In4Sc3Y [Pmma] by r2SCAN => average Bader volume per Y atom 17.9 Å3, average Bader volume per Sc atom 14.1 Å3, average Bader volume per In atom 31.6 Å3
InIr2La5 [I4/mcm] by r2SCAN => average Bader volume per La atom 26.4 Å3, average Bader volume per Ir atom 30.9 Å3, average Bader volume per In atom 43.7 Å3
HfBaF6 [Cmme] by r2SCAN => average Bader volume per Ba atom 23.4 Å3, average Bader volume per Hf atom 9.2 Å3, average Bader volume per F atom 14.2 Å3
In9ScY2 [P4/mmm] by r2SCAN => average Bader volume per Y atom 17.2 Å3, average Bader volume per Sc atom 13.4 Å3, average Bader volume per In atom 26.6 Å3
Rh3PdTe6 [R3] by r2SCAN => average Bader volume per Pd atom 18.5 Å3, average Bader volume per Rh atom 18.2 Å3, average Bader volume per Te atom 27.3 Å3
MgGd [P4/mmm] by r2SCAN => average Bader volume per Gd atom 28.8 Å3, average Bader volume per Mg atom 27.7 Å3
Rh3Y2Ca [P4/mmm] by r2SCAN => average Bader volume per Ca atom 13.1 Å3, average Bader volume per Y atom 14.3 Å3, average Bader volume per Rh atom 25.9 Å3
Co4Hf2ScSi4 [Immm] by r2SCAN => average Bader volume per Sc atom 10.7 Å3, average Bader volume per Hf atom 12.5 Å3, average Bader volume per Co atom 13.2 Å3, average Bader volume per Si atom 15.8 Å3
SnGaIn4 [C2/m] by r2SCAN => average Bader volume per In atom 26.8 Å3, average Bader volume per Ga atom 20.3 Å3, average Bader volume per Sn atom 31.5 Å3
IrNiTi [P6_3/mmc] by r2SCAN => average Bader volume per Ti atom 8.7 Å3, average Bader volume per Ni atom 12.1 Å3, average Bader volume per Ir atom 18.8 Å3
Al6ZnAg3 [P-3m1] by r2SCAN => average Bader volume per Ag atom 19.5 Å3, average Bader volume per Zn atom 17.0 Å3, average Bader volume per Al atom 14.4 Å3
Rh2UGe2 [I4/mmm] by r2SCAN => average Bader volume per U atom 21.1 Å3, average Bader volume per Rh atom 17.9 Å3, average Bader volume per Ge atom 15.8 Å3
CuTl2NaF8 [P-1] by r²SCAN+U => average Bader volume per Na atom 8.3 Å3, average Bader volume per Tl atom 16.7 Å3, average Bader volume per Cu atom 10.8 Å3, average Bader volume per F atom 14.1 Å3
TiNbAuGa [Pmmm] by r2SCAN => average Bader volume per Ti atom 10.6 Å3, average Bader volume per Nb atom 16.3 Å3, average Bader volume per Au atom 22.8 Å3, average Bader volume per Ga atom 16.2 Å3
C24H10F10Hg [P-1] by r²SCAN+rVV10 => average Bader volume per Hg atom 28.0 Å3, average Bader volume per C atom 9.6 Å3, average Bader volume per H atom 6.2 Å3, average Bader volume per F atom 15.1 Å3
COS [R3m] by r²SCAN+rVV10 => average Bader volume per C atom 11.0 Å3, average Bader volume per O atom 20.0 Å3, average Bader volume per S atom 29.9 Å3